Calculated properties

## Ag4CaCdS4 (space group C2/m)
DFT (PBEsol) results
bulk modulus: 75 GPa

## AgBiF6Hg (space group P3)
DFT (PBEsol) results
bulk modulus: 96 GPa

## Mo2Nb5V (space group C2)
r2SCAN meta-GGA results
bulk modulus: 197 GPa

## AlAs4Ga4N (space group P1)
PET-OMat-S+D3(BJ) (machine-learned potential) results
bulk modulus: 81 GPa

## Ti3W3Al2C4 (space group P-3m1)
PET-MAD-S 1.6 (machine-learned potential) results
bulk modulus: 188 GPa

## CdPb2Se4Sn (space group P2/m)
PET-OMAD-S (machine-learned potential) results
bulk modulus: 52 GPa

## Cd2SSe2TeZn2 (space group Amm2)
PET-MAD-S 1.6 (machine-learned potential) results
bulk modulus: 52 GPa

## Ni2SnTa (space group Fm-3m)
DFT (PBEsol) results
bulk modulus: 201 GPa